DFT results

monoclinic Pt2GeSi (P21/m), (010)-oriented surface, 7.3 Å thick by PET-OMat-S (machine-learned potential) -> surface energy per unit area 1.15 J/m2